r2SCAN+rVV10 gives a surface Cu atom (bonded to 8 Cu, and to Si of the adsorbate; 0.1 Å above the adsorbate-free surface's top heavy atom; one of 2 alike) beside the adsorbed product of the step SiMe3(NMe2) → SiMe3* + NMe2* on bare Cu(100) (coverage 0.99 per nm²) (remark: the product may have lower forms) a d_min(Cu–Cu) of 2.43 Å, a largest bond length d(Cu–Cu) of 2.57 Å and a d(Cu–Si_ads) of 2.56 Å.